Simulation summary

1. Cu substituting for Co at the coincidence interface of Si-terminated CoSi2(111) with N-terminated wurtzite AlN(000-1), solute coverage 1 atom per 1.10 nm², 9:13 coincidence cell, 13.9° rotation, AlN strained 0.7% and 0.7%: DFT (r2SCAN) (remark: not checked against measurements; an idealized interface, with no sites tried inside the AlN; the conductor would break within itself first; includes a transfer of charge that parted faces wouldn't have) free-surface segregation energy from a substitutional site in bulk CoSi2 (negative if bound) (solute on the AlN fracture surface) 0.16 eV
2. TiZrPb₂O₆ in R3m, no. 160, Pt_Zr: r2SCAN with HSE06 band edges (remark: may be too deep; such peaks were too low in GaN) emission peak if radiative (hole capture at charge -4) 1.17 eV
3. EtSH adsorbed on diamond(111), with one H on each top C atom, adsorbed without dissociation, 1.14/nm²: r2SCAN+rVV10 shortest nonbonded distance from adsorbate H to surface H 2.32 Å
4. H/Ge(110) at a coverage of one H on every top-layer Ge atom, etch step (*Ge)(*GeH)2Ge• + CH3Cl(g) → (*Ge)(*GeH)2GeCl + CH3(g) (the dangling bond taking Cl from CH3Cl), computational cell spanning 1.36 nm² in the surface plane: HSE06-D3(BJ)//r2SCAN+rVV10 with a ωB97M-V cluster correction (remark: r2SCAN+rVV10 missed its lab check on barriers; semilocal DFT tends to lower or remove radicals' barriers) activation barrier (from the adsorbed state) 0.76 eV, transition-state energy (relative to the separated reactants) 0.53 eV, reverse barrier (from the adsorbed products) 0.72 eV, overall barrier (largest rise from any state to a later one, desorption included) 0.76 eV
5. wurtzite AlN, Ag_Al, defect charge +1, spin magnetic moment 3 μB: DFT (PBEsol) (remark: from a small supercell, whose images affect the defect strongly) on-site force constant of Ag (softest direction) 10.2 eV/Å², on-site force constant of Ag (intermediate direction) 10.7 eV/Å², on-site force constant of Ag (stiffest direction) 10.7 eV/Å²
6. N on O's site near the interface of monoclinic HfO2(001) on amorphous SiO2, 0.5 Å into the monoclinic HfO2 from interface 2, at a site bonded to 2 Hf + 1 Si: hybrid DFT (HSE06) (remark: one site in one model) net spin moment (charge state 0) 1 μB, length of the N atom's shortest bond, to Si (charge state 0) 1.763 Å, intrinsic atomic orbital (IAO) charge of the N atom (charge state 0) -0.74 e, largest Hirshfeld spin of one atom, on N (charge state 0) 0.74 μB
7. Si at the Σ11 (332)[1-10] symmetric tilt grain boundary in fcc Cu, substituting for Cu 3.3 Å from the boundary plane, one solute atom per 1.20 nm²: DFT (r2SCAN) (remark: this method missed its lab check) segregation energy from a substitutional site in bulk Cu (negative if bound) 0.02 eV
8. As_Ga centre near the interface of HfO₂-capped GaAs(110), interface 2 (HfO₂ at the lower (110) face of GaAs), 1.1 Å into GaAs, bonded to 3 As + 1 O: hybrid DFT (HSE06) (remark: one site in one model; this method missed its lab check; includes rebonding) mass-weighted displacement ΔQ between the charge states (+2/0) 17.2 amu^½ Å
9. OH-terminated α-cristobalite SiO₂(101) with 4.9 single Si-OH groups per nm², gain peak (mostly the Si-O stretch of O bonded to Hf and Si) in the infrared difference spectrum (after less before, reacting groups only, field normal to the surface, 20 cm-1 line width) of the step O-Hf(NEtMe)(OH)2* + H2O → O-Hf(OH)3* + HNEtMe (earlier: Hf(NEtMe)4 binds at O-H and loses NEtMe as HNEtMe, then H2O replaces the grafted group's NEtMe with OH, releasing HNEtMe (twice)), cell covering 1.6 square nanometres: r2SCAN+rVV10 (remark: not checked against measurements; the product may have lower forms) infrared intensity gained (per cell, as that of one line of the same height) 170 km/mol
10. antipolar Pbca-Hf₀.₅Zr₀.₅O₂ with 3.12% of the host cations replaced by barium and 1.56% of the oxygen sites left vacant to compensate, film constrained in plane to the (111) net of the polar phase, biaxially strained by 0%, own lowest-energy orientation, alloy modeled by one Zr₁₆Hf₁₅BaO₆₃ SQS: DFT (PBEsol) (remark: not checked against measurements) shortest edge of the pseudocubic cell 5.026 Å, middle edge of the pseudocubic cell 5.093 Å, longest edge of the pseudocubic cell 5.260 Å
11. amorphous ZrO₂ on an amorphous Al₂O₃ substrate, O vacancy (charge 0; 5.5 Å into the amorphous ZrO2 from the interface; nearest its centre are Zr at 2.1 Å, Zr at 2.1 Å and Zr at 2.1 Å) in a stack: PBEsol on HSE06 geometries (remark: atoms' shifts narrowly missed their lab check; one small model of the interface) initial-state O 1s binding-energy shift caused by the defect (one atom 3.0 Å from the defect's centre) 0.00 eV, initial-state O 1s binding-energy shift caused by the defect (mean over 2 atoms 3.4 Å from the defect's centre, the lower in value of 2 sorts there) -0.07 eV, initial-state O 1s binding-energy shift caused by the defect (one atom 3.4 Å from the defect's centre, the higher in value of 2 sorts there) 0.05 eV, initial-state O 1s binding-energy shift caused by the defect (one atom 3.6 Å from the defect's centre) -0.03 eV, initial-state Zr 3d binding-energy shift caused by the defect (one atom 3.6 Å from the defect's centre) -0.10 eV, initial-state Zr 3d binding-energy shift caused by the defect (one atom 3.7 Å from the defect's centre) -0.08 eV
12. wurtzite GaN in P6₃mc, no. 186, Fᵢ–B_Ga complex, charge 0, C1 but nearly Cs symmetry, local vibrational mode: the 3rd highest of 7: HSE06 at r2SCAN's lattice (remark: may lie within the host's longitudinal optical band) harmonic wavenumber 798 cm-1
13. amorphous Ga-Zn oxide (Ga:Zn = 2:1), Ga atom (neighbours O at 1.82, 1.83, 1.88 and 1.89 Å; nearest metal Zn at 2.85 Å; 3.8 Å from the defect) at interstitial H (charge +1; as a hydroxyl; nearest metals Ga at 2.3 Å, Zn at 2.6 Å, Zn at 2.6 Å, Ga at 3.0 Å and Zn at 3.3 Å): r2SCAN ΔSCF (remark: not checked against measurements; a learned potential made the glass; without the cell's charged background, about 0.2 eV higher per unit of positive charge) core-level Ga 2p binding-energy shift (relative to its element's mean in the defect-free film) 0.29 eV
14. bare tetragonal SrTiO3(001), TiO2-ended, recoil ejection of O from the surface, kick along the outward normal to the O atom, which has 2 O-Sr and 2 O-Ti bonds to the surface and is outermost, 1.21 nm² cell at 0 K: HSE06 on r2SCAN geometries (remark: not checked against measurements) frozen-atom removal energy (to take neutral O far away with every atom frozen) 8.45 eV
15. amorphous InGaZnO₄ surface carrying 6.9 × 10¹⁴ OH/cm², band of the bend of OH bonded to Ga and In (the 3rd highest in wavenumber of 4 such; one mode per cell) at the reacting site before the step O-SiH2(NEt2)* + H2O → O-SiH2(OH)* + HNEt2 (earlier: SiH2(NEt2)2 binds at O-H and loses NEt2 as HNEt2), cell covering 1.2 square nanometres: DFT (PBEsol) (remark: not checked against measurements; one small patch, and a learned potential made the glass) infrared intensity (per cell, field normal to the surface) 3.1 km/mol
16. reaction Mo(CH2CHCH2)Cp(CO)2* → MoCp(CO)2* + CH2CHCH2* on Mo(110) precovered with 9.1 NH per nm², 1.75 nm² of surface per periodic cell: RPBE//rev-vdW-DF2 (remark: the layer has a lower arrangement that the search missed; the layer rearranges into a higher form than its reference, and a lower one may exist; the barrier may be far too high, as the top wasn't joined to the reactant; no saddle, as the path falls straight to the products) energy of the proposed path's top relative to the gas-phase reactant 0.96 eV